First-principles data

Ru<sub>6</sub>Nb<sub>3</sub>TaCa<sub>2</sub> [No. 107] was studied in HSE12s, where its theoretical band gap equals 0.00 eV. Within DFT-r2SCAN, PdAu3Cu2Sn8 [Pm] is found to have an E<sub>form</sub> of -0.11 eV per atom. CdBaOS [No. 186] was studied in DFT-r2SCAN, where its electron effective mass equals 0.27 mₑ. Within HISS, substitutional Se on the C site (Se<sub>C</sub>) (site 1 of 2) in Nb<sub>2</sub>TaCN<sub>2</sub> [No. 156] (site fraction 1/8) is found to have a D(E) averaged from about 0.4 eV below to about 0.4 eV above E<sub>F</sub> of 0.229 states/eV per atom. Al substituting for Ti in Ti3Pt [Pm-3n] (1 in 24) was studied in DFT-r2SCAN, where its substitutional energy equals -0.23 eV. Within DFT-PBEsol, Ca4H3F5 [P-43m] is found to have a theoretical band gap of 4.70 eV. Within DFT-HSE06, Al<sub>3</sub>GaPt<sub>4</sub>La<sub>2</sub> [No. 115] is found to have a D(E) averaged from about 0.4 eV below to about 0.4 eV above E<sub>F</sub> of 0.579 states/eV per atom. Within DFT-r2SCAN, substitutional Ir on the Sn site (Ir<sub>Sn</sub>) in kesterite-type copper zinc tin selenide (site fraction 1/4) is found to have a lattice parameter a of 5.674 Å, a unit cell dimension c of 11.24 Å, a doped-site bond distance d<sub>avg</sub>, averaged over the 4 nearest neighbours of 2.398 Å and an atomic volume change ΔΩ/Ω<sub>0</sub> of -2.085 %. Sn substituting for Fe in Co2FeAl [Fm-3m] (1 in 8) was studied in DFT-r2SCAN, where its lattice parameter a equals 5.699 Å, its doped-site bond distance d<sub>avg</sub>, averaged over the 8 nearest neighbours equals 2.533 Å and its atomic volume change ΔΩ/Ω<sub>0</sub> equals 2.137 %. Ti4VGe3 [I4/mcm] was studied in DFT (LDA) (remark: doubtful: it includes the strain energy of another functional's geometry), where its E<sub>form</sub> equals -0.69 eV per atom. Ca3Ta3WN7Cl [Cm] (close pair) was studied in DFT-HSE06, where its D(E) averaged from about 0.4 eV below to about 0.4 eV above E<sub>F</sub> equals 0.287 states/eV per atom. Within DFT-PBEsol, a neutral O-site vacancy (V<sub>O</sub>) (next to 1 Ga and 2 Si) in GaCuSi<sub>2</sub>O<sub>6</sub> [No. 146] (40-atom supercell, elemental reference states) is found to have a formation energy of 4.53 eV. Substitutional Pt on the Cu site (Pt<sub>Cu</sub>) (site 2 of 6) in In<sub>4</sub>Cu<sub>15</sub> [No. 123] (x_Pt = 3.33%) was studied in OFR2, where its D(E) averaged from about 0.4 eV below to about 0.4 eV above E<sub>F</sub> equals 0.323 states/eV per atom. Within DFT-PBEsol, substitutional Bi on the Se site (Bi<sub>Se</sub>) in Cd<sub>2</sub>MgSSe<sub>2</sub> [No. 36] (site fraction 1/12) is found to have a total spin magnetic moment of the cell of 1 Bohr magnetons and a maximum spin magnetic moment on a single atom of 0.268 Bohr magnetons. Within DFT-HSE06, a neutral Sn-on-Ge antisite (site 1 of 5) in Sn5Ge5Si6 [P1] (32-atom cell, from the pure elements) (remark: doubtful: it includes the strain energy of another functional's geometry) is found to have a formation energy of 0.07 eV. Within vdW-DF2, In<sub>5</sub>AgS<sub>4</sub>Se<sub>4</sub> [No. 111] is found to have a theoretical E<sub>LUMO</sub> − E<sub>HOMO</sub> of 0.188 eV.